DFT results

1. Ag2NiSn (#6), biaxially strained by +1.2% in the (001) plane: GGA-PBEsol mean atomic volume 16.8 Å³/atom
2. ordered RuGe0.25Si0.75 (#146), biaxially strained by +1.5% in the (0001) plane: PET-OMAD-S+D3(BJ) (machine-learned potential) mean atomic volume 13.0 Å³/atom